First-principles data

formula, case, method, remark, mean bond length of K [Å], effective coordination number of K, mean bond length of Nb [Å], effective coordination number of Nb
KNbO₃ (4H), "cell and ions fully relaxed at 0 GPa, P21", r2SCAN+rVV10, not checked against measurements; the 4H hexagonal cell's phonons weren't tested, 2.950, 11.5, 1.950, 5